* diamond cubic Si, Pd on a lattice site (PdSi), charge -1, spin 1/2, about C1 symmetry, nucleus: Si with 4 Si at 2.34 to 2.36 Å, 3.85 Å from the atom with the most spin: hybrid DFT (HSE06) (remark: not the lowest state that a search found; the ground state is unsure; rough, as it's sensitive to the k-mesh; the isotropic part lacks core polarization) ²⁹Si isotropic hyperfine coupling constant -24.8 MHz, axial component b of the ²⁹Si hyperfine tensor (A∥ = a + 2b) -3.46 MHz